First-principles data

Co2GeS2Se (P21), +2.4% biaxial strain in the (010) plane by PBEsol => longest Se bond length in the first coordination shell 2.416 Å, perpendicular strain ε_⊥ along the (010) normal -0.829 %